With PET-OMat-S (machine-learned potential), we obtain for CuCo4Ni3 [P-4m2] (remark: without LO-TO splitting) an ω_max(Γ) of 270 cm-1.